## NaReSiO₆ (space group P312)
DFT (r2SCAN) results
total magnetic moment per atom: 0.00 Bohr magnetons per atom

## Be₃Bi₂P₄ (beryllium bismuth phosphide) (space group P-1)
r²SCAN+rVV10 results
total magnetic moment per atom: 0.00 Bohr magnetons per atom

## ordered Cr₂Se₀.₅S₂.₅ (space group C2)
hybrid DFT (HSE06) results
total magnetic moment per atom: 1.20 Bohr magnetons per atom

## W-Cr-Pt compound W₃CrPt₈ (space group Pmmm)
DFT (r2SCAN) results
total magnetic moment per atom: 0.00 Bohr magnetons per atom

## Li₄Cu₅AuAs₂Cl₂ (space group I4/mmm)
DFT (r2SCAN) results
total magnetic moment per atom: 0.00 Bohr magnetons per atom

## InAlO3 (space group P63/mmc)
hybrid DFT (HSE06) results
total magnetic moment per atom: 0.00 Bohr magnetons per atom

## ScSiF7 (space group Imma)
r²SCAN+U+rVV10 results
total magnetic moment per atom: 0.00 Bohr magnetons per atom

## Y2RuO6 (space group P2/c)
r²SCAN+rVV10 results
total magnetic moment per atom: 0.00 Bohr magnetons per atom

## Al2SnSi2 (space group P63/mmc)
DFT (r2SCAN) results
total magnetic moment per atom: 0.00 Bohr magnetons per atom

## GeS₂ (space group P3₁21)
DFT (r2SCAN) results
total magnetic moment per atom: 0.00 Bohr magnetons per atom

## ScTi₂N (scandium titanium nitride) (space group Cmmm)
DFT (r2SCAN) results
total magnetic moment per atom: 0.00 Bohr magnetons per atom

## Fe2ZrS7 (space group Amm2)
r²SCAN+rVV10 results
total magnetic moment per atom: 0.00 Bohr magnetons per atom

## V2Mn3Al (space group P-3m1)
DFT (r2SCAN) results
total magnetic moment per atom: 0.68 Bohr magnetons per atom

## ScB3S6 (space group P31c)
r²SCAN+rVV10 results
total magnetic moment per atom: 0.00 Bohr magnetons per atom

## ReN (space group F-43m)
DFT (r2SCAN) results
total magnetic moment per atom: 0.00 Bohr magnetons per atom

## ZnNbF₆ (zinc niobium fluoride) (space group Pnma)
r²SCAN+rVV10 results
remark: the magnetic order is undecided
total magnetic moment per atom: 0.00 Bohr magnetons per atom

## ilmenite AgSbO3 (space group R-3)
DFT (r2SCAN) results
total magnetic moment per atom: 0.00 Bohr magnetons per atom

## Co₃B₂ (cobalt boride) (space group Pnnm)
DFT (PBEsol) results
remark: the magnetic order is undecided
total magnetic moment per atom: 0.34 Bohr magnetons per atom

## PdCuP (space group P-62m)
r²SCAN+rVV10 results
total magnetic moment per atom: 0.00 Bohr magnetons per atom

## AuMoN (gold molybdenum nitride) (space group C2/m)
DFT (r2SCAN) results
total magnetic moment per atom: 0.00 Bohr magnetons per atom

## Ti₂Te₃ (titanium telluride) (space group R-3c)
r²SCAN+rVV10 results
total magnetic moment per atom: 0.40 Bohr magnetons per atom

## MoNiIrSi₂ (molybdenum nickel iridium silicide) (space group Pm)
DFT (r2SCAN) results
remark: the magnetic order is undecided
total magnetic moment per atom: 0.00 Bohr magnetons per atom

## Ta₃Be₁₂C₁₀ (tantalum beryllium carbide) (space group Pmm2)
DFT (r2SCAN) results
total magnetic moment per atom: 0.00 Bohr magnetons per atom

## Ti-Pd-In compound Ti₂PdIn (space group I4/mmm)
DFT (PBEsol) results
total magnetic moment per atom: 0.00 Bohr magnetons per atom